DFT results

Pt3NiCs2Ge4 [I212121], (001)-oriented surface, NSP calculation; r2SCAN; surface energy per unit area 0.3 J m-2
ZnK2Se2 [Ibam], (130)-oriented surface; r2SCAN; surface energy per unit area 0.3 J m-2
Au12Ti [Im-3], (100)-oriented surface; r2SCAN; surface energy per unit area 1.0 J m-2
Ca3Sr2Si2N6 [C2/m], (001)-oriented surface; r2SCAN; surface energy per unit area 1.1 J m-2
Mg16CuCa7F48 [C2/m], (20-1)-oriented surface; r2SCAN; surface energy per unit area 0.6 J m-2
SnGe25Si14 [P-4], (121)-oriented surface; r2SCAN (remark: may be polar); surface energy per unit area 1.3 J m-2
Ga12PdLa4 [Im-3m], (110)-oriented surface; r2SCAN; surface energy per unit area 0.9 J m-2
Sn2AlCuAs4 [I-42m], (312)-oriented surface; r2SCAN; surface energy per unit area 0.8 J m-2
Al6Na8HSi6O26F [P1], (1-11)-oriented surface; r2SCAN (remark: may be polar); surface energy per unit area 1.2 J m-2
Pd5Ge3 [C2/c], (22-1)-oriented surface; r2SCAN; surface energy per unit area 1.0 J m-2
β-NbO5P [P21/c], (100)-oriented surface; r2SCAN; surface energy per unit area 1.0 J m-2
Ba2Pd3PtTl2In2 [Pm], (103) surface; r2SCAN; surface energy per unit area 0.7 J m-2
Zr6CN3 [R3], (10-17)-oriented surface; r2SCAN; surface energy per unit area 2.3 J m-2
Ra2InSb2F [P42/mcm], (110) surface; r2SCAN; surface energy per unit area 0.5 J m-2
CuFe3P4O16 [Pm], (010)-oriented surface; r2SCAN+U+rVV10; surface energy per unit area 0.6 J m-2
Zr5As3O [P63/mcm], (0001)-oriented surface; PBEsol; surface energy per unit area 1.5 J m-2
CaH2S2O8 [P-1], (011)-oriented surface; r2SCAN+rVV10; surface energy per unit area 0.3 J m-2
AcO [P-3m1], (0001) surface; r2SCAN+rVV10; surface energy per unit area 0.7 J m-2
Cs11NaMg2Ge16 [P21], (11-1) surface; r2SCAN (remark: may be polar); surface energy per unit area 0.2 J m-2
RuPdO4 [Cmmm], (201)-oriented surface; r2SCAN; surface energy per unit area 1.2 J m-2
CuInZrSe2S [Cmcm], (010) surface; r2SCAN+rVV10; surface energy per unit area 0.3 J m-2
WTaHf3Si3N [P6322], (21-30)-oriented surface; r2SCAN; surface energy per unit area 2.4 J m-2
YSc7V7O28(NO4) [Fmm2], (110) surface; r2SCAN; surface energy per unit area 0.7 J m-2
ZrTlKF8 [C2/c], (001)-oriented surface; r2SCAN; surface energy per unit area 0.4 J m-2
Mn8Pt7Si [I4/mmm], (100) surface; r2SCAN; surface energy per unit area 1.8 J m-2
Zr4Ge3Si5 [Amm2], (302) surface; r2SCAN; surface energy per unit area 1.4 J m-2
Al3C3N7 [R3], (02-21)-oriented surface; r2SCAN; surface energy per unit area 0.8 J m-2
Bi3LiO3SICl [P21/m], (115)-oriented surface; r2SCAN+rVV10; surface energy per unit area 0.5 J m-2
Co2FeB3 [Pnma], (110)-oriented surface; r2SCAN; surface energy per unit area 2.4 J m-2
In2SeS2 [I41md], (101)-oriented surface; r2SCAN (remark: may be polar); surface energy per unit area 0.5 J m-2
A15 IrNb3, (321)-oriented surface; r2SCAN; surface energy per unit area 2.9 J m-2
CaLi4Si2S2 [P-3m1], (01-12)-oriented surface; r2SCAN (remark: may be polar); surface energy per unit area 0.7 J m-2